Crystal & Symmetry & Case & Functional & Remark & Result \\
\hline
monoclinic Ca3Mg2NbO6 & C2, no. 5 & - & optB86b-vdW & doubtful: it includes the strain energy of another functional's geometry & E_mix (ref. Mg5NbO6 and Ca5NbO6, both C2/m) 36.44 meV atom⁻¹ \\
La3PtCu & C2/m & (010) surface, 6.1 Å film & r2SCAN & - & electron work function 2.83 eV \\
orthorhombic ScAuSnS2Se & Cmcm, no. 63 & - & HSE06 & - & unit-cell edge length a 3.872 Å; lattice parameter b 14.30 Å; unit-cell edge length c 10.23 Å; theoretical density 5.906 g/cm³; average nearest-neighbor distance 2.512 Å; shortest interatomic distance 2.347 Å \\
Ir2InGa & P4/mmm & (110) surface, 12.6 Å film & PBEsol & - & DOS near E_F (about ±0.2 eV) 0.538 states/eV per atom \\
CuIn2PSe2 & I-4m2 & - & N12 & - & calculated energy gap between occupied and unoccupied states 0.000 eV \\
tetragonal RuNi2Cu2Al5 & P4/mmm, no. 123 & (110) surface plane, slab thickness = 8.4 Å & PBEsol & - & DOS near E_F (about ±0.2 eV) 0.427 states/eV per atom \\
rhombohedral IrRh2CoAl4 & R-3m, no. 166 & (10-10) surface plane, slab thickness = 4.8 Å & r2SCAN & - & electron work function 4.64 eV \\
tetragonal TiVGe & I4/mmm, no. 139 & Ti_Ge[0] center, calculated in a cell of 30 atoms & LDA & - & DOS near E_F (about ±0.4 eV) 0.737 states/eV per atom \\
tetragonal Sc5GeTe4 & I4/m, no. 87 & (100) surface plane, slab thickness = 13.7 Å & LDA & doubtful: it includes the strain energy of another functional's geometry & specific surface energy 0.98 J m⁻² \\
hexagonal Ag6InSb & P-6m2, no. 187 & Mg_Ag center (site 1 of 2), 1 in every 18 substituted & r2SCAN & doubtful & substitutional energy -0.43 eV \\
rhombohedral Ca3La2 & R-3m, no. 166 & Vac_La[0] center, 35-atom supercell, Ca-rich conditions & PBEsol & - & defect formation energy 1.76 eV \\
triclinic Cr3AgO8 & P-1, no. 2 & Vac_Cr[0] center (6-fold site), calculated in a cell of 36 atoms & PBEsol & doubtful: it relaxed to a cell whose proportions differ from the given one's by over 8% & total magnetization of the cell 3 Bohr magnetons; largest atomic spin magnetic moment 1.435 Bohr magnetons \\